Simulation summary

Ag6AuF12 (P-1, triclinic); r2SCAN; net magnetization 0.05 μB/atom
Mn2CoRu (Imm2); r2SCAN; net magnetization 0.00 μB/atom
C4H4CoN2O6V2 (C2/c); r2SCAN+rVV10; net magnetization 0.00 μB/atom
Li3U2HfS6 (C2/m, monoclinic); r2SCAN; net magnetization 0.00 μB/atom
Ca2LaMg2In2 (R-3m, rhombohedral); r2SCAN; net magnetization 0.11 μB/atom
Pb2MnReO6 (I4mm); r2SCAN+U; net magnetization 0.00 μB/atom
RuAsO4 (I41md); r2SCAN; net magnetization 0.00 μB/atom
HfTi5Fe6 (Cmmm, orthorhombic); r2SCAN; net magnetization 0.00 μB/atom
BaNi3Au2 (P6/mmm, hexagonal); r2SCAN; net magnetization 0.21 μB/atom
Zr3Co2Zn3 (P-62m); r2SCAN; net magnetization 0.00 μB/atom
URhIn (P-62m, hexagonal); r2SCAN; net magnetization 0.00 μB/atom
KPbMnCl5 (C2/c); r2SCAN+U+rVV10; net magnetization 0.00 μB/atom